{"compound": "hexagonal Cr3N4", "space_group": "P-6m2", "method": "DFT-r2SCAN", "max. atomic moment [μ_B]": 1.83, "saturation magnetic polarisation Js [T]": 0.00, "abs(P(EF)) [%]": 0.00, "energy change from FM to the most stable non-FM ordering [meV per magnetic atom]": -26}
{"compound": "hexagonal ZnHfN2", "space_group": "P63mc", "method": "DFT-r2SCAN", "theoretical density [g/cm³]": 9.36, "signed distance to the hull of all other phases (positive above) [meV per atom]": -66, "E_coh per atom [eV/atom]": 5.52}
{"compound": "tetragonal Sr3Ga2O6", "space_group": "I4/mmm", "method": "DFT-HSE06", "E_f [eV/atom]": -2.46}
{"compound": "monoclinic KC3ON4H", "space_group": "P21/c", "method": "DFT-r2SCAN", "theoretical density [g/cm³]": 2.08, "signed distance to the hull of all other phases (positive above) [meV per atom]": 39, "E_coh per atom [eV/atom]": 5.27}